DFT results

Calculations on Ba<sub>2</sub>NbO<sub>4</sub> (I4/mmm, No. 139) with DFT (PBEsol) yield an atomic volume of 16 Å³/atom.